First-principles data

Compound  Space group  System  Functional  Density of states within about 0.4 eV of the Fermi level [states/eV per atom]
Y3Pd2Zn  P4/mmm  Co substituting for Pd, 1 in 8  r2SCAN+rVV10  0.645
hexagonal Sc$_{3}$AlN$_{2}$  P6$_{3}$/mmc  C on the N site (CN), 1/16 substitution  PBEsol  0.394